an optimally tuned hybrid (PBE-based) run on orthorhombic PbHg2F6 (space group Cmce) finished: tuned SR EXX fraction = 35.7 %, quadratic spread of the Wannier function used to tune the functional = 0.63 Å²